Within r²SCAN, ScZr2In (I4/mmm) is found to have a density of 6.31 g/cm³, an energy above competing phases of 30 meV/atom, a cohesive energy of 4.75 eV/atom and a states at Fermi level of 0.74 per eV per atom.

Rb16K7NaRh8Cl48 (P-3m1) was studied in HSEsol, where its density equals 2.74 g/cm³ and its energy above competing phases equals 5 meV/atom.

Within r²SCAN, Bi2O2Te (I4/mmm) is found to have a density of 9.43 g/cm³, an energy above competing phases of -7 meV/atom and a cohesive energy of 3.46 eV/atom.

MgNbFe4 (F-43m) was studied in r²SCAN, where its density equals 7.00 g/cm³, its energy above competing phases equals 38 meV/atom, its cohesive energy equals 4.44 eV/atom and its states at Fermi level equals 0.33 per eV per atom.